Computed values

Within GGA-PBEsol, Zn3PSb (space group Pmm2) (-2.4% biaxial strain in the (001) plane) is found to have a lattice constant a of 3.856 Å, a lattice constant b of 4.069 Å, a lattice constant c of 6.399 Å, a density of 5.771 g/cm³, a mean distance to the nearest neighbour of 2.471 Å and a shortest distance from Sb to its first shell of neighbours of 2.642 Å. Within GGA-PBE, RuCo5 (space group P-3m1) is found to have a lattice constant a of 2.567 Å, a lattice constant c of 24.18 Å, a density of 9.526 g/cm³, a mean distance to the nearest neighbour of 2.484 Å, a shortest distance from Ru to its first shell of neighbours of 2.567 Å and a longest distance from Ru to its first shell of neighbours of 2.637 Å.